DFT results

With DFT (r2SCAN), we obtain for Zn6Au2Cu in Immm an average partial charge on copper by Bader partitioning of -0.28 e, an average partial charge on gold by Bader partitioning of -0.80 e and an average partial charge on zinc by Bader partitioning of 0.31 e.